Calculated properties

Compound	Space group	System	Theory	Remark	Result
Hf2ZrIrN	Cmcm	Pb substituting for Ir, 1 in 6	AM05	doubtful: it includes the strain energy of another functional's geometry	substitutional energy 2.44 eV
Y3AgIn5 intermetallic	No. 157	In_i^× center, 27-atom host supercell	DFT (r2SCAN)	-	maximum displacement of a host atom from its unrelaxed position 2.045 angstrom
Ni3In	Pm-3m	V substituting for In, 1 in 8	DFT-PBEsol	-	electronic density of states near the Fermi level (within about 0.4 eV) 1.088 states/eV per atom; DOS spin polarization near EF -17.98 %; net magnetic moment of the simulation cell (spin only) 3.502 μ_B; largest atomic spin magnetic moment 0.175 μ_B
Y3Sc3RhPbSi	No. 174	-	DFT (r2SCAN)	-	average volume per atom 24.0 Å^3/atom
Ca3PbGe2O8	No. 5	-	DFT-PBEsol	-	bulk modulus B 92 GPa
Co3Sn4	R-3m	(0001) surface, 8.8 Å film	DFT (LDA)	-	electronic density of states near the Fermi level (within about 0.2 eV) 0.767 states/eV per atom
Co2Pt2NiAl intermetallic	No. 99	(110)-oriented surface, slab thickness = 7.6 Å	DFT-PBEsol	-	magnetic moment per atom 0.62 μ_B/atom
molybdenum gallium carbide Mo2Ga2C	No. 194	Re_Mo center, 1 in every 16 substituted	HSE12	-	electronic density of states near the Fermi level (within about 0.4 eV) 0.249 states/eV per atom
Ag2CuPS4	I-4	Si substituting for P, 1 in 4	hybrid DFT (HSE06)	doubtful: it includes the strain energy of another functional's geometry	substitutional energy -0.41 eV
ScAl2GaO6	R3	Ge substituting for Al (site 2 of 2), 1 in 8	DFT (r2SCAN)	-	substitutional energy 6.21 eV
pyrite-type ferrous fluoride	-	Al_Fe center, 1 in every 16 substituted	DFT (r2SCAN)	-	net magnetic moment of the simulation cell (spin only) 59 μ_B; largest atomic spin magnetic moment 3.589 μ_B
CsI2Br (cesium diiodobromide)	No. 62	Vac_Br^× center, 32-atom host supercell	hybrid DFT (HSE06)	-	calculated max. energy gap near EF 1.644 eV; calculated energy of the lowest unoccupied state relative to the highest occupied state 1.644 eV; net magnetic moment of the simulation cell (spin only) 1 μ_B; largest atomic spin magnetic moment 0.399 μ_B
tantalum tungsten molybdenum carbide TaWMo2C4	No. 156	-	PET-OMat-S (machine-learned potential)	-	lowest zone-center optical phonon frequency (negative if imaginary) 109.5 cm⁻¹
In2Al2PSb3	No. 115	Vac_P^× center, 32-atom cell, chemical potentials of the pure elements	DFT-PBEsol	-	ΔEf 2.15 eV
beta2-Na2UF6	-	U_Na^× center, 27-atom host supercell	r²SCAN-L	-	calculated max. energy gap near EF 0.896 eV; calculated energy of the lowest unoccupied state relative to the highest occupied state 0.018 eV
scandium silicide Sc5Si3	No. 193	Vac_Sc^× center (8-fold site), 32-atom simulation cell, Si-rich chemical potentials	SevenNet-l3i5 (machine-learned potential)	-	ΔEf 1.43 eV